Computed values

Compound	Symmetry	Functional	Elastic constant C24 [GPa]	Elastic constant C25 [GPa]	Elastic constant C26 [GPa]	Elastic constant C34 [GPa]	Elastic constant C35 [GPa]	Elastic constant C36 [GPa]
TbWO4Br	P-1	r2SCAN meta-GGA	0.4	0.3	4.9	4.0	4.8	0.4